Calculated properties

formula	symmetry	theory	remark	result
BaSrCu4	P6/mmm	PBEsol	-	elastic tensor component C33 64.50 GPa; elastic tensor component C44 25.03 GPa; Drude plasma energy ħω_p averaged over directions 4.390 eV; ab-plane unscreened plasma frequency 4.849 eV; unscreened plasma frequency along c 3.284 eV; orientation-averaged ρλ product 16.43 10⁻¹⁶ Ω m²
Al₃CoSc₃Si₂	P6̄2m, #189	PBEsol	-	elastic tensor component C33 208.6 GPa; elastic tensor component C44 113.7 GPa; ν_VRH 0.188; v_L (polycrystal) 7.891 km/s; transverse wave speed c_T in a polycrystalline solid 4.891 km/s; θ_D from elastic constants 635.5 K
Cu₂HfSc₂	P3̄m1, #164	PBEsol	-	elastic tensor component C33 131.1 GPa; elastic tensor component C44 36.64 GPa; Drude plasma energy ħω_p averaged over directions 2.645 eV; ab-plane unscreened plasma frequency 2.739 eV; unscreened plasma frequency along c 2.446 eV; ρλ along the c-axis 19.81 10⁻¹⁶ Ω m²
VCuAg₂Te₄	P4̄2m, #111	PBEsol	-	elastic tensor component C33 47.96 GPa; elastic tensor component C44 11.06 GPa; ν_VRH 0.299; v_L (polycrystal) 2.579 km/s; transverse wave speed c_T in a polycrystalline solid 1.380 km/s; θ_D from elastic constants 150.3 K
IrTlTe₂	P3̄m1, #164	HSE06	-	elastic tensor component C33 68.84 GPa; elastic tensor component C44 21.38 GPa; ν_VRH 0.291; v_L (polycrystal) 3.046 km/s; transverse wave speed c_T in a polycrystalline solid 1.654 km/s; θ_D from elastic constants 181.6 K
Zr₂Lu₃Sc	P6̄2m, #189	PBEsol	-	elastic tensor component C33 126.5 GPa; elastic tensor component C44 35.31 GPa; ν_VRH 0.251; v_L (polycrystal) 3.764 km/s; transverse wave speed c_T in a polycrystalline solid 2.171 km/s; θ_D from elastic constants 245.9 K
Al₂Se₅	I4/m, #87	PBEsol	-	elastic tensor component C33 100.3 GPa; elastic tensor component C44 20.01 GPa; ν_VRH 0.159; v_L (polycrystal) 3.620 km/s; transverse wave speed c_T in a polycrystalline solid 2.306 km/s; θ_D from elastic constants 262.9 K
Nb₃ZrC₄	I4/mmm, #139	PBEsol	-	elastic tensor component C33 665.9 GPa; elastic tensor component C44 171.7 GPa; ν_VRH 0.219; v_L (polycrystal) 8.692 km/s; transverse wave speed c_T in a polycrystalline solid 5.215 km/s; θ_D from elastic constants 763.4 K
Mo₅Nb₂Ti	I4/mmm, #139	PBEsol	-	elastic tensor component C33 406.1 GPa; elastic tensor component C44 69.53 GPa; ν_VRH 0.331; v_L (polycrystal) 6.145 km/s; transverse wave speed c_T in a polycrystalline solid 3.091 km/s; θ_D from elastic constants 411.5 K
chalcopyrite-type BeSiP₂	-	r²SCAN	-	elastic tensor component C33 180.5 GPa; elastic tensor component C44 93.05 GPa; ν_VRH 0.194; v_L (polycrystal) 9.055 km/s; transverse wave speed c_T in a polycrystalline solid 5.577 km/s; θ_D from elastic constants 717.1 K
LiKTe	P6̄m2, #187	optPBE-vdW	-	elastic tensor component C33 30.04 GPa; elastic tensor component C44 8.25 GPa; ν_VRH 0.231; v_L (polycrystal) 3.440 km/s; transverse wave speed c_T in a polycrystalline solid 2.034 km/s; θ_D from elastic constants 210.7 K
Pb₃SeTe₂	P3̄m1, #164	PBEsol	-	elastic tensor component C33 67.35 GPa; elastic tensor component C44 45.82 GPa; ν_VRH 0.254; v_L (polycrystal) 3.184 km/s; transverse wave speed c_T in a polycrystalline solid 1.829 km/s; θ_D from elastic constants 191.1 K
AlAgGeSe₄	I4̄, #82	PBEsol	-	elastic tensor component C33 53.63 GPa; elastic tensor component C44 27.92 GPa; ν_VRH 0.274; v_L (polycrystal) 3.497 km/s; transverse wave speed c_T in a polycrystalline solid 1.951 km/s; θ_D from elastic constants 223.2 K
Zn₄BaSi₃	P4/mmm, #123	PBEsol	-	elastic tensor component C33 136.4 GPa; elastic tensor component C44 54.22 GPa; ν_VRH 0.250; v_L (polycrystal) 4.983 km/s; transverse wave speed c_T in a polycrystalline solid 2.876 km/s; θ_D from elastic constants 360.2 K
W₂V₅Ti	I4/mmm, #139	PBEsol	-	elastic tensor component C33 322.8 GPa; elastic tensor component C44 43.87 GPa; ν_VRH 0.379; v_L (polycrystal) 5.406 km/s; transverse wave speed c_T in a polycrystalline solid 2.390 km/s; θ_D from elastic constants 333.4 K
SnHf₂Se₄Te₂	P3m1, #156	r²SCAN+rVV10	-	elastic tensor component C33 33.50 GPa; elastic tensor component C44 8.15 GPa; ν_VRH 0.252
MgSc2ZrN4	I-42m	HSE06	-	elastic tensor component C33 185.2 GPa; elastic tensor component C44 78.84 GPa; ν_VRH 0.340; v_L (polycrystal) 7.444 km/s; transverse wave speed c_T in a polycrystalline solid 3.668 km/s; θ_D from elastic constants 505.0 K
InNi₆Ta	P4/mmm, #123	PBEsol	-	elastic tensor component C33 300.0 GPa; elastic tensor component C44 125.1 GPa; ν_VRH 0.287; v_L (polycrystal) 5.584 km/s; transverse wave speed c_T in a polycrystalline solid 3.052 km/s; θ_D from elastic constants 440.8 K
TaTi₂N₃	I4/mmm, #139	r²SCAN	-	elastic tensor component C33 660.7 GPa; elastic tensor component C44 143.8 GPa; ν_VRH 0.256; v_L (polycrystal) 7.906 km/s; transverse wave speed c_T in a polycrystalline solid 4.528 km/s; θ_D from elastic constants 695.9 K
RbAuS2	P4/mbm	BEEF-vdW	-	elastic tensor component C33 98.98 GPa; elastic tensor component C44 7.77 GPa; ν_VRH 0.283; v_L (polycrystal) 2.756 km/s; transverse wave speed c_T in a polycrystalline solid 1.516 km/s; θ_D from elastic constants 164.7 K
GaAlNP	R3m	HSE06	-	elastic tensor component C33 286.1 GPa; elastic tensor component C44 58.29 GPa; ν_VRH 0.263; empirically estimated Vickers hardness 10.29 GPa; v_L (polycrystal) 7.420 km/s; transverse wave speed c_T in a polycrystalline solid 4.210 km/s
PdMgSrGe₂	I4̄m2, #119	PBEsol	-	elastic tensor component C33 139.3 GPa; elastic tensor component C44 49.86 GPa; Drude plasma energy ħω_p averaged over directions 4.293 eV; ab-plane unscreened plasma frequency 4.379 eV; unscreened plasma frequency along c 4.115 eV; orientation-averaged ρλ product 18.49 10⁻¹⁶ Ω m²
Bi₂ZrCu₂	P3̄m1, #164	PBEsol	-	elastic tensor component C33 48.80 GPa; elastic tensor component C44 6.58 GPa; ν_VRH 0.348; v_L (polycrystal) 2.692 km/s; transverse wave speed c_T in a polycrystalline solid 1.299 km/s; θ_D from elastic constants 153.4 K
Au₂MgCaBa	I4̄m2, #119	PBEsol	-	elastic tensor component C33 70.98 GPa; elastic tensor component C44 10.10 GPa; Drude plasma energy ħω_p averaged over directions 3.900 eV; ab-plane unscreened plasma frequency 3.863 eV; unscreened plasma frequency along c 3.972 eV; orientation-averaged ρλ product 16.72 10⁻¹⁶ Ω m²
ZrNiCuAl	P-6m2	PBEsol	-	elastic tensor component C33 255.8 GPa; elastic tensor component C44 59.25 GPa; ν_VRH 0.299; v_L (polycrystal) 5.987 km/s; transverse wave speed c_T in a polycrystalline solid 3.205 km/s; θ_D from elastic constants 435.7 K
TiZr₅N₆	P3̄m1, #164	PBEsol	-	elastic tensor component C33 445.6 GPa; elastic tensor component C44 205.1 GPa; ν_VRH 0.245; v_L (polycrystal) 8.305 km/s; transverse wave speed c_T in a polycrystalline solid 4.826 km/s; θ_D from elastic constants 708.6 K
Ag₂Zr₈InMg	I4/mmm, #139	PBEsol	doubtful: it relaxed to a cell whose proportions differ from the given one's by over 8%	elastic tensor component C33 104.7 GPa; elastic tensor component C44 53.91 GPa; ν_VRH 0.359; v_L (polycrystal) 4.203 km/s; transverse wave speed c_T in a polycrystalline solid 1.970 km/s; θ_D from elastic constants 239.1 K
1T-platinum ditelluride	-	PBEsol	-	elastic tensor component C33 64.72 GPa; elastic tensor component C44 39.46 GPa; ν_VRH 0.251; v_L (polycrystal) 3.374 km/s; transverse wave speed c_T in a polycrystalline solid 1.946 km/s; θ_D from elastic constants 222.1 K
Ir₃Ge	I4/mcm, #140	PBEsol	-	elastic tensor component C33 499.4 GPa; elastic tensor component C44 112.5 GPa; Γ-point frequency of the computational cell's topmost phonon branch 292.2 cm^-1; ν_VRH 0.324; v_L (polycrystal) 5.005 km/s; transverse wave speed c_T in a polycrystalline solid 2.555 km/s
ordered NiGa₀.₂₅Al₀.₇₅	P4/mmm, #123	PBEsol	-	elastic tensor component C33 220.3 GPa; elastic tensor component C44 117.2 GPa; ν_VRH 0.321; v_L (polycrystal) 6.288 km/s; transverse wave speed c_T in a polycrystalline solid 3.228 km/s; θ_D from elastic constants 473.4 K
PbRh₅	R32, #155	PBEsol	-	elastic tensor component C33 373.2 GPa; elastic tensor component C44 46.92 GPa; ν_VRH 0.372; v_L (polycrystal) 4.898 km/s; transverse wave speed c_T in a polycrystalline solid 2.213 km/s; θ_D from elastic constants 302.1 K
MgZn7S6O2	P3m1	PBEsol	-	elastic tensor component C33 161.6 GPa; elastic tensor component C44 27.74 GPa; Γ-point frequency of the computational cell's topmost phonon branch 529.3 cm^-1; ΔE_mix vs. P3m1 MgZn₇O₈ and P3m1 MgZn₇S₈ 49.49 meV per atom; ν_VRH 0.333; v_L (polycrystal) 5.560 km/s